Calculated properties

Formula	Symmetry	Functional	Orbital moments (spins along c, Ti) [μB]	Orbital moments (spins along a, Ti) [μB]
TiV4Fe5	P4/mmm	r2SCAN with spin–orbit coupling	-0.022	-0.022